1. Mo_n (n = 2) on an α-cristobalite SiO$_2$(101) slab carrying 4.9 surface Si-CH$_3$ units per nm²: r2SCAN+rVV10 (remark: this method missed its lab check; reactions weren't searched for, so a lower one may exist) energy of the configuration with broken surface bonds relative to the lowest-energy intact one -0.14 eV
2. B/Ru(10-11) adlayer system with atomic B, periodic surface cell of 0.93 square nanometres: optB88-vdW//rev-vdW-DF2 (remark: lies above a mixture of thinner and denser layers in rev-vdW-DF2) adlayer formation energy per adsorbate at 9.7/nm², with gaseous BH$_3$ and H$_2$ as reference states -1.46 eV
3. amorphous InGaZnO4 of low density (4.75 g/cm³), O atom (bonded to 2 Ga and 1 Zn; 2.99 Å from the defect) at an O vacancy (charge 0; the missing O was bonded to 1 In, 2 Ga and 1 Zn; nearest metals Ga at 1.6 Å, In at 2.1 Å, Ga at 2.2 Å, Zn at 2.5 Å and Ga at 2.9 Å): HSE06 on r2SCAN geometries (remark: such values missed their lab check; a learned potential made the glass) ¹⁷O C_Q 5.15 MHz
4. bare GaN(11-20), reaction Ge (adatom) + Ga (top layer) → Ge (top layer) + Ga (adatom) (an adatom's exchange into the top layer), 1.14 nm² simulation cell: transition-state theory on r2SCAN+rVV10 (remark: not checked against measurements) base-10 logarithm of the barrier-crossing rate constant in s⁻¹ at 700 °C 6.6, base-10 logarithm of the barrier-crossing rate constant in s⁻¹ at 900 °C 7.7, base-10 logarithm of the barrier-crossing rate constant in s⁻¹ at 1100 °C 8.5
5. Si(NH$_2$)$_3$-N(CH$_3$)SiH$_3$ cluster model of SiCN at the second transition state of silicon–nitrogen bond scission by OH⁻ in aqueous medium, 3 further explicit waters, etchant at 1 mol/L, associative path; at this point: H transfer: ωB97M-V/SMD//B3LYP-D4 Si-N Wiberg bond order (bond to the leaving group) 0.68, central Si atomic charge (IAO) 1.68 e, IAO charge on the leaving N -1.01 e
6. bare W(110), reaction [C5H14NSi]* + HfCp2Cl2 → Cl* + [C5H14NSi]Hf(C5H5)2Cl* (HfCp2Cl2 = dichlorobis(cyclopentadienyl)hafnium) at a full inhibitor layer of (dimethylamino)trimethylsilane (bound by SiMe3(NMe2) → SiC5H14N* + ½ H2; 2.0 per nm²), 1.48 nm² cell: r2SCAN+rVV10 length of the reacting Hf–N bond in the transition-state structure 3.14 Å, length of the reacting Hf–Cl bond in the transition-state structure 5.45 Å, length of the reacting Cl–W bond in the transition-state structure 2.50 Å
7. amorphous Si$_3$N$_4$ surface with 4.3 NH$_2$ nm⁻² and 4.3 NH nm⁻², reaction NH2* + FC6H4NH2 → C6H5FN* + NH3, 1.16 nm² periodic slab model: optB88-vdW//r2SCAN+rVV10 (remark: r2SCAN+rVV10 missed its lab check on barriers; its edge-sharing tetrahedra may be unusually reactive; one patch of a glass that a learned potential made; the slab has a lower form) E$_{TS}$ relative to the separated reactants 0.75 eV
8. bare HfO$_2$(001) (monoclinic, rearranged, 5.7 HF adsorbed per nm²), reaction HF(g) → HF(surface, split or whole), in-plane supercell area: 1.05 nm2: rev-vdW-DF2//r2SCAN+rVV10 (remark: not checked against measurements; a rebuilt layer, which a real surface needn't reach) average reaction energy from zero to this coverage -1.97 eV, mean energy of reaction for raising the coverage from 2.8 per nm² to this value -1.69 eV
9. 3C-SiC (F-43m) with Bi on 0.926% of the C sites (4.5×10²⁰ cm⁻³), periodic array of neutral dopants, at the undoped r2SCAN lattice, no spin-orbit coupling: TASK on r2SCAN geometries (remark: not checked against measurements; the valence band edge is ill-defined) calculated mean energy of the Bi p level in the gap (above the valence band edge) 0.17 eV, calculated bottom of the Bi p level in the gap (above the valence band edge) 0.13 eV, calculated top of the Bi p level in the gap (above the valence band edge) 0.24 eV, occupation of the Bi p level between the VBM and CBM 100 %, share on Bi of the Bi p level in the gap 27 %
10. polar orthorhombic (Pca21) Hf0.5Zr0.5O2 with In on 18.8% of the cation sites and compensating vacancies on 4.69% of the O sites, stress-free, one quasi-random Hf13Zr13In6O61 cell, single domain, axis 1 the long one and 3 along the polarization as counted from fluorite: r2SCAN+rVV10 (remark: the polar phase is strongly distorted; a more distorted form of the stress-free polar phase is lower) clamped-ion piezoelectric constant e33 0.41 C/m², relaxed-ion minus clamped-ion piezoelectric constant e33 -0.85 C/m², clamped-ion elastic constant C33 420 GPa
11. Ir-for-Ni substitution in amorphous Ni$_{50}$Zr$_{50}$, unweighted average over sites: RPBE on r2SCAN geometries (remark: the same calculation in r2SCAN missed its lab check; a learned potential made the glass; only 2 sites gave a value; sites were chosen for an easy hop of the host's atom) vacancy-hop activation energy relative to Ni self-diffusion (migration barrier difference minus binding energy) -0.07 eV
12. HF(a) + O(a) → OH(a) + F(a) on Rh(111): r2SCAN+rVV10//rev-vdW-DF2 (remark: the same calculation in rev-vdW-DF2 missed its lab check; a lower minimum lies just before the saddle; the slab's lower magnetic state isn't used; the top lies below the separated reactants or products) ΔE‡ from the separately adsorbed reactants -0.06 eV